Calculated properties

With ωB97X-D3(BJ), we obtain for the gas-phase oxidative addition Ir(hfac)(CO)2 + N2H4 → Ir(hfac)(NH2)2(CO)2 (hfac: hexafluoroacetylacetonate) an atomic charge of Ir in the first reactant from Hirshfeld population analysis of 0.10 e, a N–N distance of the second reactant's reacting bond of 1.42 Å, a Mayer bond index of the reacting N–N bond of the second reactant of 1.08 and a Hirshfeld charge of the reacting N atom in the second reactant of -0.23 e.
Calculations on IrCl3 + CH4 → IrH(CH3)Cl3 (gas phase, oxidative addition) with ωB97X-D3(BJ) yield an atomic charge of Ir in the first reactant from Hirshfeld population analysis of 0.28 e, a R_C–H (reacting bond in reactant 2) of 1.10 Å, a Mayer's bond order for the reacting carbon-hydrogen bond in the second-listed reactant of 1.00 and a Hirshfeld atomic charge q(C) in the second reactant of -0.17 e.